Calculated properties

At the LAK on r2SCAN geometries level, an O atom (bonded to 1 In and 2 Ga at 1.84 to 2.11 Å) (the higher in coupling of 2 such) in amorphous InGaZnO4 of low density (4.75 g/cm³) (defect-free, quenched sample 5) (remark: such values missed their lab check; a learned potential made the glass) shows a quadrupole coupling C_Q of ¹⁷O of 4.83 MHz.